hybrid DFT (HSE06) predicts that Sn3F8 (P2_1/c) has a calculated band gap of 4.53 eV.

hybrid DFT (HSE06) predicts that SrMg2Sb2 (P-3m1) has a calculated band gap of 1.50 eV.

hybrid DFT (HSE06) predicts that RbSbBr6 (C2/c) has a calculated band gap of 2.03 eV.

hybrid DFT (HSE06) predicts that Na5AgSb2S6 (Pm) has a calculated band gap of 3.01 eV.

DFT (r2SCAN) gives cubic Rb2TiF6 (Fm-3m) a calculated band gap of 5.65 eV.

hybrid DFT (HSE06) predicts that TlIn3Br4 (Pmmn) has a calculated band gap of 1.70 eV.

DD-RSH-CAM gives K3Cl2F5 (P-3m1) a calculated band gap of 9.36 eV.

hybrid DFT (HSE06) gives AlGeTe3 (R-3) a calculated band gap of 1.72 eV.